Simulation summary

LiBeN (space group P21/c) | DFT (LDA) (remark: doubtful: it includes the strain energy of another functional's geometry) | formation energy from the elements -1.06 eV atom⁻¹
SnGe7C2 (space group I-4m2), +2% (100) biaxial strain | r2SCAN+D3(BJ) | calculated E_g 0.00 eV
Zr2Fe (space group I4/mcm) | DFT-HSE06 | calculated E_g 0.00 eV; vs observed: band gap 0 eV (C16, a metal, no gap)
Ga2Ca2O5 (space group Fmmm) | SCAN+rVV10 | calculated E_g 2.97 eV